Computed values

| formula | system | method | remark | result |
|---|---|---|---|---|
| gas-phase abstraction Rh(MeCp)(chd) + NH2 → Rh(cyclo[CH2CHCHCHCHCH])(MeCp) + NH3 | chd: 1,3-cyclohexadiene | ωB97M-V//ωB97X-D3(BJ) | this method missed its lab check on transition metals' reaction enthalpies | enthalpy change of the reaction at 298 K -108.9 kJ mol⁻¹; Gibbs free energy change for the reaction at 100 °C and 1 bar -113.4 kJ mol⁻¹; Gibbs free energy change for the reaction at 200 °C and 1 bar -114.5 kJ mol⁻¹; Gibbs free energy change for the reaction at 300 °C and 1 bar -115.6 kJ mol⁻¹; Gibbs free energy change for the reaction at 400 °C and 1 bar -116.7 kJ mol⁻¹ |
| the gas-phase oxidative addition RuH2(PF3)3 + SiH4 → RuH3(SiH3)(PF3)3 | - | PW6B95-D3(BJ)//ωB97X-D3(BJ) | the same calculation in ωB97M-V missed its lab check on transition metals' reaction enthalpies; an atom bridges the metal and another atom in the product; the path may end in a higher isomer of the product | enthalpy change of the reaction at 298 K -99.6 kJ mol⁻¹ |
| gas-phase conversion of MoF₅ to Mo(HCOO)F₄ via protonolysis by HCOOH with release of HF | - | PBE0-D3(BJ)//ωB97X-D3(BJ) | the same calculation in ωB97M-V missed its lab check on transition metals' reaction enthalpies | enthalpy change of the reaction at 298 K -17.7 kJ mol⁻¹ |
| vapor-phase ligand metathesis of TaH₃Br₂ with SiH₄ giving TaH₄Br and SiH₃Br | - | CCSD(T)//ωB97X-D3(BJ) | not checked against measurements | enthalpy change of the reaction at 298 K 134.2 kJ mol⁻¹ |
| gas-phase oxidative-addition pathway from Pt(CH₃)₂(CO) + SiH₂Cl₂ to Pt(SiH₂Cl)(CH₃)₂Cl(CO) | - | PW6B95-D3(BJ)//ωB97X-D3(BJ) | the same calculation in ωB97M-V missed its lab check on transition metals' reaction enthalpies | enthalpy change of the reaction at 298 K -34.0 kJ mol⁻¹ |
| vapor-phase ligand metathesis of TaH₂I₃ with BH₃ giving TaH₃I₂ and BH₂I | - | r2SCAN-D4//ωB97X-D3(BJ) | not checked against measurements | enthalpy change of the reaction at 298 K 83.0 kJ mol⁻¹ |
| gas-phase conversion of Mo(NH₂)₃Cl to Mo(NH₂)₄ via protonolysis by NH₃ with release of HCl | - | r2SCAN-D4//ωB97X-D3(BJ) | the same calculation in ωB97M-V missed its lab check on transition metals' reaction enthalpies | enthalpy change of the reaction at 298 K 105.4 kJ mol⁻¹ |
| the gas-phase protolysis RhF5I + HI → RhF4I2 + HF | - | PBE0-D3(BJ)//ωB97X-D3(BJ) | the same calculation in ωB97M-V missed its lab check on transition metals' reaction enthalpies; spin-contaminated; a ground state's spin is unsure; a species has a lower, rearranged form | enthalpy change of the reaction at 298 K -152.6 kJ mol⁻¹ |